At the PET-OMat-S (machine-learned potential) level, Sn2Ge3 in R3m shows an isotropic shear modulus μ (Hill approximation) of 28.72 GPa, a polycrystalline Young's modulus (Hill) of 71.51 GPa, a C11 of 89.85 GPa, a C12 of 28.47 GPa, a C13 of 21.84 GPa and a C33 of 96.45 GPa.